DFT results

Task: estimate the mBJ result for Pb substituting for In in InAl3P4 (Pc) (1 in 4).
Answer: theoretical largest spacing between adjacent energy levels near the Fermi level 1.051 eV and theoretical E_LUMO − E_HOMO 0.000 eV

Task: estimate the B1WC result for CsB3H3 (Fm-3m).
Answer: theoretical largest spacing between adjacent energy levels near the Fermi level 5.263 eV and theoretical E_LUMO − E_HOMO 5.263 eV

Task: estimate the r2SCAN+D3(BJ) result for neutral hafnium on the tin site in trigonal PtSnHfS6 (P3m1) (supercell of 36 atoms).
Answer: theoretical largest spacing between adjacent energy levels near the Fermi level 0.544 eV and theoretical E_LUMO − E_HOMO 0.544 eV

Task: estimate the HSE06+D3(BJ) result for Sn substituting for Nb in NbOBrI2 (C2) (16.7% Sn) (remark: doubtful: differences from other cells or methods may come from unequal k-meshes, smearings or other settings).
Answer: theoretical largest spacing between adjacent energy levels near the Fermi level 1.344 eV

Q: What does GW (G0W0@r2SCAN) give for Sb2Se2Te (R-3m)?
A: The theoretical largest spacing between adjacent energy levels near the Fermi level is 0.448 eV and the theoretical E_LUMO − E_HOMO is 0.448 eV.

Q: What does HSE06@PBE give for a neutral O vacancy in ZnN2O6 (Pa-3) (36-atom cell)?
A: The theoretical largest spacing between adjacent energy levels near the Fermi level is 4.737 eV and the theoretical E_LUMO − E_HOMO is 4.737 eV.

Task: estimate the PBE0 result for neutral arsenic on the antimony site in tetragonal ordered InAs0.75Sb0.25 (I-42m) (supercell of 32 atoms).
Answer: theoretical largest spacing between adjacent energy levels near the Fermi level 0.483 eV and theoretical E_LUMO − E_HOMO 0.483 eV

Task: estimate the PBE0 result for an antimony dopant on a bismuth site (site 1 of 2) in triclinic V2Bi4O11 (P-1) (1 out of 8).
Answer: theoretical largest spacing between adjacent energy levels near the Fermi level 3.902 eV and theoretical E_LUMO − E_HOMO 3.902 eV